DFT results

Crystal & Symmetry & Case & Functional & Remark & Result \\
\hline
Ba-Rh-Pt-Ag compound Ba8RhPtAg2 & P2/m & - & HSE06 & - & density of states within about 0.4 eV of the Fermi energy 0.512 states/eV per atom \\
Al4AsN2P & R3m & - & PBEsol & - & density of states within about 0.4 eV of the Fermi energy 0.125 states/eV per atom \\
Al5AsSe3Te & Imm2 & - & PBEsol & - & density of states within about 0.4 eV of the Fermi energy 0.335 states/eV per atom; Hill-averaged shear modulus GH 29.46 GPa; isotropic Young's modulus in the Voigt–Reuss–Hill (VRH) scheme 77.44 GPa; maximum phonon frequency at Γ (simulation cell) 275.9 cm^-1; ν_VRH 0.314; longitudinal sound velocity vl (polycrystalline) 4.800 km/s \\
Zr3Ni4Si4 & Immm & Hf substituting for Zr (12-fold site), 1 in 9 & LDA & - & density of states within about 0.4 eV of the Fermi energy 0.414 states/eV per atom \\
niobium(IV) selenide & P63/mmc & Nb-site Ru (site 2 of 2), site fraction 1/16 & HSE06+D3(BJ) & doubtful: the cells may differ in a second way, such as a distortion that only some of them made, so their differences needn't come from the stated change & density of states within about 0.4 eV of the Fermi energy 0.364 states/eV per atom \\
Au-In-Bi compound Au3InBi2 & Cmcm & - & PBEsol & - & density of states within about 0.4 eV of the Fermi energy 0.367 states/eV per atom \\
Au-In-Sn compound AuInSn & P63mc & - & r²SCAN+SOC & - & density of states within about 0.4 eV of the Fermi energy 0.384 states/eV per atom \\
Hf-Pd-In compound Hf6PdIn2 & P-62m & - & HSEsol & - & density of states within about 0.4 eV of the Fermi energy 0.660 states/eV per atom \\
Mn-Co-Pt-Ni compound MnCoPtNi6 & Cm & - & PBEsol & - & density of states within about 0.4 eV of the Fermi energy 1.389 states/eV per atom; electron spin polarization in an energy window around EF -34.11 %; highest spin moment of any atom 3.093 Bohr magnetons; excess enthalpy over a mechanical mixture of C2/m Co2PtNi6 and C2/m Mn2PtNi6 4.611 meV per atom \\
ZrTi5C6 (zirconium titanium carbide) & C2/m & C-site B (site 1 of 2), site fraction 1/18 & PBEsol & - & density of states within about 0.4 eV of the Fermi energy 0.180 states/eV per atom \\
Zr-Ti-Ir compound Zr3Ti2Ir3 & P63/mcm & - & r²SCAN+SOC & - & density of states within about 0.4 eV of the Fermi energy 0.914 states/eV per atom \\
La4InGe & P21/m & K substituting for La (next to 2 Ge and 1 In), 1 in 16 & PBEsol & - & density of states within about 0.4 eV of the Fermi energy 1.096 states/eV per atom \\
LaPt2Zn2 & P2/m & - & r2SCAN & - & density of states within about 0.4 eV of the Fermi energy 0.450 states/eV per atom \\
La2PdAgSb4 (lanthanum palladium silver antimonide) & P-4m2 & Pd-site Au, site fraction 1/4 & r²SCAN-L & - & density of states within about 0.4 eV of the Fermi energy 0.497 states/eV per atom \\
A15 triniobium germanide & - & Ge-site Ir, 6.25% Ir doping & r2SCAN & - & density of states within about 0.4 eV of the Fermi energy 0.942 states/eV per atom \\
GeSi4Sn & P3m1 & - & r2SCAN & - & density of states within about 0.4 eV of the Fermi energy 0.064 states/eV per atom \\
Co-Pt-Ni-Al compound Co2PtNi2Al3 & Cmmm & - & HISS & - & density of states within about 0.4 eV of the Fermi energy 0.332 states/eV per atom \\
Nb-Ni-Sn compound NbNiSn & P63/mmc & - & SOGGA11 & - & density of states within about 0.4 eV of the Fermi energy 0.984 states/eV per atom \\
Y2Ge (yttrium germanide) & P31m & - & HSE06 & - & density of states within about 0.4 eV of the Fermi energy 0.867 states/eV per atom \\
Sc4HfN5 (scandium hafnium nitride) & Immm & N-site B (site 3 of 3), 10% B doping & r²SCAN+SOC & - & density of states within about 0.4 eV of the Fermi energy 0.194 states/eV per atom \\
Mg5Au6Ga & C2/m & neutral Mg-on-Au antisite (next to 6 Au, 1 Ga and 7 Mg), 24-atom cell & PBEsol & doubtful & density of states within about 0.4 eV of the Fermi energy 0.320 states/eV per atom \\
Ba2PdCu3Sb4 & P-4m2 & - & SG4 & doubtful & density of states within about 0.4 eV of the Fermi energy 0.383 states/eV per atom \\
LaY14Zr & P4/mmm & neutral La-on-Y antisite (site 3 of 5), 32-atom cell & r2SCAN & - & density of states within about 0.4 eV of the Fermi energy 1.538 states/eV per atom \\
C8NbSi7 & P-4m2 & Si-site In (site 3 of 3), site fraction 1/14 & LDA & - & density of states within about 0.4 eV of the Fermi energy 0.206 states/eV per atom \\